First-principles data

Calculations on Al<sub>2</sub>Ga<sub>3</sub>SbAs<sub>4</sub> (space group R3m) with GFN1-xTB (tight binding) yield a lowest q = 0 optical phonon frequency ν<sub>opt</sub> (minus sign if imaginary) of 25.30 cm-1.